Calculated properties

Compound  System  Functional  Isotropic ¹⁷O hyperfine coupling a [MHz]  Axial ¹⁷O hyperfine coupling b (A∥ = a + 2b) [MHz]  Quadrupole coupling eQVzz/h of ¹⁷O [MHz]  Net spin on the atom (in its Voronoi cell) [electrons]
corundum (aluminum(III) oxide)  (La(Al)–La(Al)) defect complex, charge +1, spin 1/2, about C1 symmetry, nucleus: O with 3 Al at 1.87 to 1.97 Å and 1 La at 2.64 Å, with the most spin  DD-PBE0 on HSE06 geometries  -64.1  -84.9  -8.09  0.517